DFT results

GGA-PBEsol gives BaMg2Zn2Ge2 (R-3m) a density of electronic states g(E) within roughly 0.2 eV on either side of the Fermi level of 0.275 states/eV per atom.
TM predicts that Ca2LaAu2 (P4/mbm) (remark: doubtful) has a density of electronic states g(E) within roughly 0.2 eV on either side of the Fermi level of 0.699 states/eV per atom.
DFT-LDA gives a (110)-oriented surface of WMoAl2 (P4mm) (11.4 Å film) a density of electronic states g(E) within roughly 0.2 eV on either side of the Fermi level of 0.450 states/eV per atom.
r²SCAN predicts that the (100) surface of Nb5Au (Cmmm) (6.9 Å film) has a density of electronic states g(E) within roughly 0.2 eV on either side of the Fermi level of 1.208 states/eV per atom.